Formula & Symmetry & Case & Functional & Remark & Result \\
\hline
In$_{3}$AlAs$_{2}$Sb$_{2}$ & Pmm2 & - & PET-OMAD-S (machine-learned potential) & - & Debye temperature derived from elastic moduli 221.5 K \\
WMoS3Se & P3m1 & +1.2% uniaxial strain along [0001] & rev-vdW-DF2 & - & wavenumber of the lowest-lying optical phonon at the Brillouin zone centre (negative if imaginary) 25.59 cm-1 \\
Ti4C & Pm-3m & - & LAK & - & density of states N(E) averaged over approximately E$_{F}$ ± 0.4 eV 1.363 states/eV per atom \\
In$_{4}$NP$_{2}$As & P$\bar{4}$m2 & - & DFT-PBEsol & - & isotropic shear modulus μ (Hill approximation) 30.91 GPa; Hill-averaged Young's modulus 81.42 GPa; elastic tensor component C$_{11}$ 123.2 GPa; elastic tensor component C$_{12}$ 43.76 GPa; elastic tensor component C$_{13}$ 60.00 GPa; elastic tensor component C$_{33}$ 94.95 GPa \\
Rb$_{2}$HfCl$_{2}$I$_{4}$ & C2/m & uniaxial ε_[100] = +1%, ε$_{⊥}$ = 0 & HSEsol & - & computed E$_{g}$ 3.26 eV \\
LaTi$_{2}$SnC & P4/mmm & - & DFT-r2SCAN & doubtful: the cells may be in different spin or electronic states, so their differences needn't come from the stated change & density of states N(E) averaged over approximately E$_{F}$ ± 0.2 eV 0.669 states/eV per atom \\
CoPd$_{5}$ & P$\bar{6}$2m & - & DFT (LDA) & - & density of states N(E) averaged over approximately E$_{F}$ ± 0.2 eV 1.464 states/eV per atom; spin polarization near the Fermi level -68.04 %; maximum site-projected spin moment 2.098 μ_B \\
Ge$_{2}$SnTe$_{2}$S$_{2}$ & Cm & - & DFT (LDA) & doubtful: it includes the strain energy of another functional's geometry & ΔH$_{f}$ -0.22 eV per atom \\
Mg2CuSi2 & P4/mbm & - & DFT-PBEsol & - & ΔH$_{f}$ -0.08 eV per atom \\
Li$_{2}$SiSe$_{3}$ & Imm2 & - & DFT (LDA) & - & ΔH$_{f}$ -0.84 eV per atom \\
Ti$_{3}$Nb$_{2}$Pd & P4/mmm & - & DFT-HSE06 & - & density of states N(E) averaged over approximately E$_{F}$ ± 0.2 eV 1.008 states/eV per atom \\
Ti$_{3}$S$_{5}$Se & P3m1 & - & DFT (LDA) & - & computed E$_{g}$ 0.00 eV \\
Ni$_{6}$Ga$_{4}$AlTl & I4/mmm & - & vdW-DF2 & doubtful: it includes the strain energy of another functional's geometry & ΔH$_{f}$ 0.09 eV per atom \\
Cs1 Ge2 K1 Pd1 & P-6m2 & - & DFT-PBEsol & without LO-TO splitting & highest optical phonon frequency at Γ 382 cm-1 \\
CaAg2Ga3 & P6/mmm & - & DFT-HSE06 & - & density of states N(E) averaged over approximately E$_{F}$ ± 0.2 eV 0.221 states/eV per atom \\
GePtS$_{3}$Se & C2/m & - & DFT-HSE06 & - & computed E$_{g}$ 1.26 eV \\